Calculated properties

crystal & symmetry & theory & DOS near E$_{F}$ (about ±0.4 eV) [states/eV per atom] \\
\hline
PtNiGe2 & Pmn21 & LDA (VWN) & 0.345 \\